Computed values

With r2SCAN with a full core hole, we obtain for an O atom (neighbours Ga at 1.93 Å (which has 4 O), Ga at 1.98 Å (5 O), Zn at 2.06 Å (4 O), In at 2.33 Å (6 O); 2.44 Å from the defect) at an O vacancy (charge 0; the missing O was bonded to 1 In, 1 Ga and 2 Zn; nearest metals Zn at 1.4 Å, Zn at 1.7 Å, In at 2.3 Å, Ga at 2.7 Å and Ga at 3.1 Å) in a-InGaZnO$_{4}$ (cooling rate 3 K/ps) (broadened by 1 eV, energy scale aligned to the experimental peak of ZnO) (remark: such values missed their lab check; a learned potential made the glass; includes a lasting rearrangement of the glass) an O K-edge absorption threshold (taken at a cross-section of 0.25 Mb) of 532.31 eV, a centroid energy of the O K-edge absorption spectrum between 528 and 548 eV of 538.36 eV, an O K-edge XANES peak energy (peak 1 of 2) of 533.9 eV and an absorption peak position E$_{peak}$ at the O K edge (peak 2 of 2) of 538.7 eV.